Simulation summary

At the TM level, Ni7Nb (#225) shows a magnetic moment per atom of 0.25 μ_B/atom.
According to SevenNet-l3i5 (machine-learned potential), Co8MoWNb2 (#156) has a ΔEf of -0.12 eV per atom.